| formula | space group | system | functional | remark | result |
|---|---|---|---|---|---|
| tetragonal FeCo3Ga2 | P4/mmm | (101) face, film 8.1 angstroms in thickness | DFT-r2SCAN | doubtful | spin polarisation in the vicinity of the Fermi level -11.40 % |
| tetragonal VSiSb | P4/nmm | (100) face, film 3.5 angstroms in thickness | MVS | - | spin polarisation in the vicinity of the Fermi level 41.22 %; max. atomic spin moment m_s 1.850 μB |
| orthorhombic Fe5Pt2PdNi2 | Pmmm | (110) face, film 8.5 angstroms in thickness | DFT-r2SCAN | doubtful | spin polarisation in the vicinity of the Fermi level -64.13 % |
| hexagonal Sc2TiZn6 | P6/mmm | (10-10) face, film 6.4 angstroms in thickness | DFT-r2SCAN | doubtful | spin polarisation in the vicinity of the Fermi level -28.68 % |
| CoNi2Cu2Al5 | P4mm | (110) surface, 6.1 Å film | DFT-PBEsol | - | spin polarisation in the vicinity of the Fermi level -5.64 %; max. atomic spin moment m_s 0.242 μB |
| cubic Fe11Si5 | Pm-3m | Cu_Si defect (site 2 of 3), sublattice concentration 1/10 | DFT-r2SCAN | doubtful: the cells may be in different spin or electronic states, so their differences needn't come from the stated change | spin polarisation in the vicinity of the Fermi level -36.98 %; cell spin magnetic moment 44.44 μB |
| MgCe2Si2 | P4/mbm | Zn substituting for Mg, 1 in 6 | DFT-PBEsol | doubtful: the average over energy may be far from the value at the Fermi level itself, and can even change the other way | spin polarisation in the vicinity of the Fermi level 42.92 % |
| tetragonal Mg2Y4MnCrB2 | I4/mmm | - | DFT-HSE06 | - | spin polarisation in the vicinity of the Fermi level -36.25 %; G_Hill 49.78 GPa; modulus of elasticity (Hill average) 118.3 GPa; highest zone-center phonon frequency of the computed cell 591.0 cm^-1; max. atomic spin moment m_s 3.707 μB; Poisson's ratio (Hill) 0.188 |
| rhombohedral Co4NiCu2 | R3m | (11-20) face, film 3.7 angstroms in thickness | DFT-PBEsol | doubtful | spin polarisation in the vicinity of the Fermi level -68.12 % |
| cubic Sr2FeNiO6 | Fm-3m | neutral V_Ni defect, 40 atoms per supercell | DFT-HSE06 | doubtful | spin polarisation in the vicinity of the Fermi level -28.83 % |
| monoclinic Ni3PtPd3Al | C2/c | - | DFT-r2SCAN | - | spin polarisation in the vicinity of the Fermi level -54.78 %; max. atomic spin moment m_s 0.792 μB; formation energy referenced to the I4/mmm phases of Pt4Pd3Al and Ni4Pd3Al -15.29 meV atom⁻¹ |
| orthorhombic FeCo6Ni2 | Immm | (110) face, film 9.3 angstroms in thickness | DFT (LDA) | doubtful | spin polarisation in the vicinity of the Fermi level -72.51 % |
| cubic LiCu3MnSe4 | P-43m | - | DFT-r2SCAN | - | spin polarisation in the vicinity of the Fermi level 60.31 %; max. atomic spin moment m_s 3.758 μB |
| tetragonal TiFe2Al5 | I4/mmm | (100) face, film 3.9 angstroms in thickness | DFT-PBEsol | - | spin polarisation in the vicinity of the Fermi level -13.12 %; max. atomic spin moment m_s 2.190 μB |
| Fe3PtNi2 | P4/mmm | (110) surface, 3.6 Å film | HSEsol | doubtful | spin polarisation in the vicinity of the Fermi level -19.23 % |
| rhombohedral FeRh4Si2 | R-3m | (10-11) face, film 3.5 angstroms in thickness | vdW-DF-C09 | doubtful | spin polarisation in the vicinity of the Fermi level -31.88 % |